HSE06 on r2SCAN+rVV10 geometries run on anatase TiO2 co-doped with 1 In and 1 V on Ti sites per 16 formula units, energetically preferred among sampled configurations, mechanically free, P1 structure (remark: not checked against measurements) finished: calculated bandgap energy = 3.48 eV
DFT-HSE06 run on polar orthorhombic (Pca21) Hf0.25Zr0.75O2 with Sc on 12.5% of the cation sites and compensating vacancies on 3.12% of the O sites, stress-free, one quasi-random Zr21Hf7Sc4O62 cell (remark: not checked against measurements; the polar phase is strongly distorted) finished: calculated bandgap energy (counting any defect levels) = 5.27 eV
DFT (LDA) run on monoclinic (P21/c) HfO2 with Lu on 6.25% of the cation sites and compensating vacancies on 1.56% of the O sites, clamped to the polar phase's (001) plane at +2% biaxial strain, in its own lowest orientation, one quasi-random Hf30Lu2O63 cell (remark: not checked against measurements) finished: calculated bandgap energy (counting any defect levels) = 3.50 eV
HSE06 on r2SCAN+rVV10 geometries run on (Ca, Ta)-codoped t-Hf0.5Zr0.5O2 (P42/nmc) with dopants on 3.12% and 6.25% of cation sites, respectively, relaxed lattice parameters and positions (zero stress), one Zr15Hf14Ta2CaO64 SQS, no configurational averaging (remark: not checked against measurements; the tetragonal cell is distorted, and is tetragonal only on average) finished: calculated bandgap energy (counting any defect levels) = 5.31 eV
r2SCAN+rVV10 run on Hf0.5Zr0.5O2, polar orthorhombic Pca21 structure, O sublattice 3.12% vacant with no charge compensation, 0% biaxial strain relative to the polar phase's (111) plane, lowest-energy orientation for this phase, one Hf16Zr16O62 SQS cell (remark: not checked against measurements) finished: calculated bandgap energy (counting any defect levels) = 1.73 eV
DD-PBE0 on r2SCAN+rVV10 geometries run on rutile-phase TiO2 containing 1 Er and 1 Ta in place of Ti atoms per 16 formula units, lowest-energy configuration found, relaxed to zero stress, space group Cm (remark: not checked against measurements; the rutile cell can't hold a distortion that may lower it; 4f levels left out) finished: calculated bandgap energy = 3.07 eV
DFT-PBEsol run on layered hexagonal AlN alloyed with Sr and Ti (25% and 25% of the cation sublattice, respectively), flat layers imposed, relaxed lattice parameters and positions (zero stress), one Al24Sr12Ti12N48 SQS, no configurational averaging (remark: the same calculation in HSE06 missed its lab check) finished: calculated bandgap energy (counting any defect levels) = 0.73 eV
DFT-PBEsol run on t-ZrO2:Al (P42/nmc) with 12.5% Al on the cation sublattice and 3.12% charge-compensating V_O on the O sublattice, -2% biaxial strain relative to the polar phase's (001) plane, lowest-energy orientation for this phase, one Zr28Al4O62 SQS cell (remark: not checked against measurements; the tetragonal cell is distorted, and is tetragonal only on average) finished: calculated bandgap energy (counting any defect levels) = 3.78 eV